First-principles data

cassiterite (stannic oxide), N-N pair (NO–NO), charge -1, spin 1/2, about Cs symmetry, nucleus: Sn with 5 O at 2.05 to 2.08 Å and 1 N at 2.11 Å, 2.11 Å from the atom with the most spin, mean of 2 alike
functional: PBEsol on HSE06 geometries
remark: the isotropic part lacks core polarization
Fermi contact term of the ¹¹⁹Sn hyperfine interaction: 317 MHz
anisotropic part (A∥ − a)/2 of the ¹¹⁹Sn hyperfine interaction: 6.64 MHz